Simulation summary

| compound | space group | case | functional | remark | result |
|---|---|---|---|---|---|
| TiHfIn | P4/nmm | - | MACE-MPA-0 (machine-learned potential) | without LO-TO splitting | highest zone-center phonon frequency 193 cm-1 |
| MgNa2SnS4 | P-42m | keeping the MgAg2SnS4 lattice | PBEsol | - | mean electron effective mass 0.29 m_e |
| Sc3PtMn2 | P4/mmm | - | optB88-vdW+SOC | - | density of states within about 0.2 eV of the Fermi level 1.362 states/eV per atom; largest spin moment on one atom 2.955 μB; largest orbital moment on one atom, in size 0.022 μB |
| Ni3AuSn3 | Cm | - | MACE-MPA-0 (machine-learned potential) | - | formation energy -0.2 eV/atom |